Simulation summary

Compound & Symmetry & System & Theory & Nearest-neighbour distance of Be in the bulk, charge state -2 [angstrom] & q_Löwdin(Be), bulk, defect charge -2 [e] \\
\hline
silicon & Fd$\bar{3}$m, cubic & Be substituting for Si at the interstitial-type Frank partial, Burgers vector 1/3⟨111⟩, line along ⟨110⟩, fault plane (111), core structure: 5/7 ring, with every atom fourfold, one defect per 15.4 Å of line & r2SCAN & 2.21 & 1.36 \\